Crystal & System & Functional & Remark & Nuclear quadrupole coupling constant C_Q of ⁶⁷Zn [MHz] & Quadrupolar asymmetry \\
\hline
amorphous InGaZnO4 & Zn atom (neighbours O at 1.86, 1.87 and 1.92 Å; nearest metal Zn at 3.08 Å; 2.21 Å from the defect) at an O vacancy (charge +2; the missing O was bonded to 1 In, 1 Ga and 1 Zn; nearest metals In at 2.1 Å, Zn at 2.2 Å, Ga at 2.4 Å, Zn at 2.9 Å and Zn at 3.0 Å) & DFT (r2SCAN) & such values missed their lab check; a learned potential made the glass & 57.5 & 0.36 \\